Computed values

| compound | symmetry | functional | result |
|---|---|---|---|
| CsCeCo2Cl8 | R-3 | r2SCAN+U+rVV10 | NN Co–Cl separation 2.20 angstrom; NN Ce–Cl separation 2.77 angstrom; NN Cs–Cl separation 3.68 angstrom |
| monoclinic Ba2 Hf1 Np1 O6 | C2/m, No. 12 | r²SCAN | NN Hf–O separation 2.09 angstrom; NN Np–O separation 2.24 angstrom; NN Ba–O separation 2.73 angstrom |
| monoclinic Ba2 Mo1 O6 Y1 | C2/m, No. 12 | r2SCAN+U | NN Mo–O separation 1.91 angstrom; NN Y–O separation 2.23 angstrom; NN Ba–O separation 2.84 angstrom |
| tetragonal Au3 Ge1 Sb2 | I4/mmm, No. 139 | r²SCAN | NN Au–Sb separation 2.72 angstrom; NN Au–Ge separation 2.80 angstrom |